Simulation summary

At the r²SCAN level, the (010) surface of KSmP4O12 in C2/c (ending in 2 O over 2 O) shows a surface energy of 0.51 J/m2. According to r²SCAN, the (101) surface of Sc₃InS in Pnma, orthorhombic (terminated by 2 Sc over S) has a surface energy of 1.16 J/m2. At the r²SCAN level, the (131) surface of Mg₃Hf₂ZrN₆ in C2/m, monoclinic (terminated by Mg₃Hf₂ZrN₆ over Mg₃Hf₂ZrN₆) shows a surface energy of 1.32 J/m2. According to r²SCAN, the (350) surface of BaCu₈P₄ in I4/m, tetragonal (terminated by Cu₂P₂ over BaCu₄) has a surface energy of 1.26 J/m2. According to r²SCAN, the (001) surface of La2MgO4 in Cmce (ending in half a plane of O over O) has a surface energy of 1.15 J/m2. At the r²SCAN level, the (110) surface of CaIr₂O₆ in Pnma, orthorhombic (terminated by O over O, O and O) shows a surface energy of 1.39 J/m2. At the r2SCAN+U+rVV10 level, the (11-1) surface of CoPO3F·3H2O in P-1 (ending in 2 O over 2 H) shows a surface energy of 0.46 J/m2. At the r2SCAN+U level, the (101) surface of NbVF₆ in P1̄, triclinic (terminated by a half layer of F over F) shows a surface energy of 0.43 J/m2. At the r2SCAN+U level, the (120) surface of CuNi9O10 in P-1 (ending in O over CuNi9O8) shows a surface energy of 1.01 J/m2. At the r²SCAN level, the (112) surface of SrAu₂Al₂ in P4/nmm, tetragonal (terminated by AuAl over Sr₂Au₂Al₂) shows a surface energy of 0.92 J/m2. According to r2SCAN+rVV10, the (001) surface of Ba2Sb2O2Se3 in C2/m (ending in half a plane of Se over Sb, Se and O) has a surface energy of 0.45 J/m2. At the r²SCAN level, the (011) surface of BaGe₅ in Imma, orthorhombic (terminated by Ge over Ge and Ge) shows a surface energy of 0.63 J/m2.